DFT results

[ωB97X-D3(BJ)] gaseous Ta(OH)3, name: trihydroxotantalum: central atom–ligand distance d(Ta–O) = 1.865 Å, O–Ta–O angle = 120 °
[B3LYP-D4/C-PCM] second intermediate in the aqueous cleavage of the Ta-O bond of TaO(OH)2-OTaO(OH)2 (a cluster model of Ta2O5) by HF with H3O⁺, 3 further explicit waters, etchant at 1 mol/L, its parts already together, a path on which the metal first binds the new group; at this point: with the bond whole and a new group other than water on the metal: Ta-O bond distance (bond to the leaving group) = 2.137 Å, length of the new Ta-F bond = 1.955 Å, angle between the newly formed bond and the leaving-group bond = 83 °
[ωB97X-D3(BJ)] gaseous Ta(O)H2⁺, singlet, cation of: dihydridooxotantalum: Ta–O distance = 1.659 Å, central atom–ligand distance d(Ta–H) = 1.733 Å, H–Ta–H angle = 101 °, θ(H–Ta–O) = 98 °
[ωB97X-D3(BJ)] gaseous TaO2H, name: hydridodioxotantalum: central atom–ligand distance d(Ta–O) = 1.721 Å, Ta–H distance = 1.787 Å, θ(H–Ta–O) = 104 °, O–Ta–O angle = 107 °
[B3LYP-D4/C-PCM] first intermediate in the aqueous cleavage of the Ta-O bond of TaO(OH)2-OTaO(OH)2 (a cluster model of Ta2O5) by HO2⁻ (keeping its O-O bond), 3 further explicit waters, etchant at 1 mol/L, a path on which the metal first binds the new group; at this point: with the bond whole and a new group other than water on the metal: Ta-O bond distance (bond to the leaving group) = 2.144 Å
[ωB97X-D3(BJ)] gaseous Ta(OMe)2⁻, triplet, anion of: dimethoxotantalum (remark: a ground state's spin is unsure): central atom–ligand distance d(Ta–O) = 1.919 Å, O–Ta–O angle = 180 °
[ωB97X-D3(BJ)] gaseous TaO⁺, triplet, cation of: tantalum monoxide: Ta–O distance = 1.657 Å
[B3LYP-D4/C-PCM] first transition state for cleavage of the Ta–O bond in the Ta2O5 cluster model TaO(OH)2-OTaO(OH)2 by HF2⁻ in aqueous solution, 3 further explicit waters, etchant at 1 mol/L, a path on which the metal first binds the new group; at this point: Ta-F forms and H transfer: Ta-O bond distance (bond to the leaving group) = 1.926 Å, magnitude of the imaginary frequency ν‡ = 52 1/cm, d(Ta–F) of the forming bond = 3.062 Å, attack angle relative to the bond to the leaving group = 82 °
[B3LYP-D4/C-PCM] TS3 (TaO(OH)2-OTaO(OH)2 + HF, Ta–O cleavage path, Ta2O5 cluster model, aq.), 3 further explicit waters, etchant at 1 mol/L, a path on which the metal first binds the new group; at this point: Ta-O breaks: Ta-O bond distance (bond to the leaving group) = 3.236 Å, magnitude of the imaginary frequency ν‡ = 51 1/cm
[ωB97X-D3(BJ)] gaseous TaOBr, name: bromooxotantalum (remark: a ground state's spin is unsure): Ta–O distance = 1.700 Å, Ta–Br distance = 2.453 Å, θ(Br–Ta–O) = 118 °
[B3LYP-D4/C-PCM] second transition state in the aqueous cleavage of the Ta-O bond of TaO(OH)2-OTaO(OH)2 (a cluster model of Ta2O5) by two HF, 3 further explicit waters, etchant at 1 mol/L, its parts already together, a path on which the metal first binds the new group; at this point: Ta-F forms: Ta-O bond distance (bond to the leaving group) = 1.985 Å, magnitude of the imaginary frequency ν‡ = 108 1/cm, d(Ta–F) of the forming bond = 3.190 Å, attack angle relative to the bond to the leaving group = 71 °
[ωB97X-D3(BJ)] gaseous Ta(OMe)4⁺, singlet, cation of: tetramethoxotantalum: central atom–ligand distance d(Ta–O) = 1.831 Å, smallest O–Ta–O bond angle = 109 °, maximum O–Ta–O valence angle = 110 °
[B3LYP-D4/C-PCM] the second intermediate in the aqueous cleavage of the Ta-O bond of TaO(OH)2-OTaO(OH)2 (a cluster model of Ta2O5) by HF, 3 further explicit waters, etchant at 1 mol/L, a path on which the metal first binds the new group; at this point: with the bond whole and a new group other than water on the metal: Ta-O bond distance (bond to the leaving group) = 2.142 Å, length of the new Ta-F bond = 1.970 Å, angle between the newly formed bond and the leaving-group bond = 83 °
[B3LYP-D4/C-PCM] TS3 (TaO(OH)2-OTaO(OH)2 + H2SO4, Ta–O cleavage path, Ta2O5 cluster model, aq.), 3 further explicit waters, etchant at 1 mol/L, its parts already together, a path on which the metal first binds the new group; at this point: H transfer: Ta-O bond distance (bond to the leaving group) = 2.328 Å, magnitude of the imaginary frequency ν‡ = 720 1/cm
[PBE0-D3(BJ)] gaseous Ta(O)Et3: central-atom-to-ligand Ta-O distance = 1.708 Å, central-atom-to-ligand Ta-C distance = 2.144 Å, q(Ta) of the central atom, IAO = 1.55 e, Bader charge of the central Ta atom = 2.42 e
[ωB97X-D3(BJ)] TaBr5 + CH3OH → Ta(CH3O)Br4 + HBr (gas-phase protonolysis): Ta–O internuclear separation for the new bond in the first-listed product = 1.84 Å, Mayer bond index for the Ta-O bond formed in the first product = 1.27, partial atomic charge (Hirshfeld) on Ta in product 1 = 0.56 e, distance between the newly bonded H and Br atoms in the second product = 1.42 Å, Mayer's bond order for the new hydrogen-bromine bond in the second-listed product = 0.99